Simulation summary

Compound & Symmetry & Theory & Formation energy [eV/atom] \\
\hline
tetragonal RbCaAs & P4/nmm, #129 & r2SCAN & -1.04 \\
tetragonal LiCaSb & P4/nmm, #129 & r²SCAN+rVV10 & -1.09 \\
rhombohedral Ni$_{2}$InSbO$_{6}$ & R3, #146 & r2SCAN & -1.50 \\
monoclinic Mg$_{8}$Sn$_{8}$Sb$_{15}$As & C2, #5 & HSE06 & -0.22 \\
Cu2MnTe2 & R-3m & r2SCAN & -0.25 \\
Ag7Zn(P2O7)4 & C2 & HSE06 & -1.53 \\
tetragonal La$_{5}$BiTe$_{4}$ & I4/mmm, #139 & r²SCAN+rVV10 & -1.74 \\
ScZr2N2 & Immm & r2SCAN & -1.60 \\